Computed values

According to r²SCAN, AuHf4N2S [P-6m2] has a N(EF) with SOC of 0.35 per eV per atom.
According to r2SCAN+rVV10, Hf2TiTe4 [C2/m] has a N(EF) with SOC of 0.53 per eV per atom.
At the r²SCAN level, IrMgNbRh [F-43m] shows a N(EF) with SOC of 0.83 per eV per atom and an atomization energy per atom with SOC of 5.48 eV per atom.
According to r²SCAN, Hg2K [Imma] has a N(EF) with SOC of 0.57 per eV per atom.
At the r²SCAN level, P5Sb [P21/m] shows a N(EF) with SOC of 0.10 per eV per atom.
At the r²SCAN level, Hf2AlSi [P21/m] shows a N(EF) with SOC of 0.48 per eV per atom and an atomization energy per atom with SOC of 5.74 eV per atom.
At the r²SCAN level, U2Fe12P7 [P-6] shows a N(EF) with SOC of 0.32 per eV per atom.
According to r²SCAN, P2RaTc2 [I4/mmm] has a N(EF) with SOC of 0.64 per eV per atom.
According to r²SCAN, Hf2LiS4 [C2/m] has a N(EF) with SOC of 0.30 per eV per atom and an atomization energy per atom with SOC of 5.39 eV per atom.
At the r2SCAN+U+rVV10 level, Cl6CoIr [P1] shows a N(EF) with SOC of 0.34 per eV per atom.
According to r2SCAN+rVV10, Sb2Sn2Te5 [P-3m1] has a N(EF) with SOC of 0.03 per eV per atom.
According to r²SCAN, BiPSc2 [R-3m] has a N(EF) with SOC of 0.32 per eV per atom.